DFT results

DFT-LDA predicts that a (11-20)-oriented surface of HfMoN₂ (hafnium molybdenum nitride) in P-6m2 (film thickness 7.3 Å) (remark: doubtful: it includes the strain energy of another functional's geometry) has a surface energy of 1.74 J/m2. WC predicts that a (11-20)-oriented surface of Ca₂N (dicalcium nitride) in R-3m (film thickness 3.6 Å) has a density of states within about 0.2 eV of the Fermi level of 0.379 states/eV per atom. rVV10 predicts that MgSn₅O₆ (magnesium tin oxide) in Pmm2 has a formation energy of -1.60 eV/atom. As measured, TiO2 (phase not stated) has a band gap of 3.2 eV (pure). HSEsol predicts that TiO₂ (titania) in Pnma has a calculated widest gap near the Fermi level of 4.448 eV and a calculated gap between filled and empty levels of 4.448 eV. DFT (PBE) predicts that the (010) surface of FeNiB2 in P21/m (9.0 Å film) (remark: doubtful) has a work function of 5.21 eV. r2SCAN meta-GGA predicts that Mo_W in WO₃ (tungsten(VI) oxide) in Im-3 (substituted fraction x = 1/8) (remark: doubtful: it includes the strain energy of another functional's geometry) has a substitution energy of 1.08 eV. MACE-MPA-0 (machine-learned potential) predicts that Ta_Ti in Pb₃ZrTi₂O₉ (lead zirconium titanium oxide) in Cmm2 (substituted fraction x = 1/4) has a substitution energy of 0.49 eV. DFT (PBE) predicts that InBN2 in P3m1 has a lattice constant a of 3.082 Å, a lattice constant c of 5.221 Å, a density of 5.941 g/cm³, a mean distance to the nearest neighbour of 1.714 Å and a mean distance from B to its 4 nearest neighbours of 1.759 Å.